formula & symmetry & case & functional & surface energy σ [J/m^2] \\
\hline
Zr6NiGa2 & P-62m & (10-10) surface & r2SCAN & 1.9 \\
Y3AuO & Cmcm & (010) surface & r2SCAN+rVV10 & 1.2 \\